First-principles data

* AgIn6Au5Sn3 (space group P1), neutral Sn vacancy (site 2 of 3), 30-atom cell, from the pure elements: PBEsol formation energy 0.78 eV